Computed values

Task: estimate the HSE06 ΔSCF on r2SCAN+rVV10 geometries result for a Cl atom (bonded to Ta; Cl-Ta 2.26 Å) of intact adsorbed TaCl5 on hydroxylated α-quartz SiO2(0001) (9.7 geminal OH/nm²) (at a coverage of 0.70/nm²) (remark: its lab check passed, but had no case like this).
Answer: core-level Cl 2p3/2 binding energy (from the vacuum level of the adsorbate-free surface, calibrated to one measured line) 205.34 eV

Task: estimate the PBEsol ΔSCF on r2SCAN+rVV10 geometries result for a Cl atom (bonded to B, and to 2 Ru of the surface) of intact adsorbed BCl3 on (2×2)-O_hcp/Ru(0001) at θ_O = 0.25 (at a coverage of 0.99/nm²) (remark: its lab check passed, but had no case like this; at best metastable, as a reacted form is lower).
Answer: core-level Cl 2p3/2 binding energy (from the Fermi level, calibrated to one measured line) 199.14 eV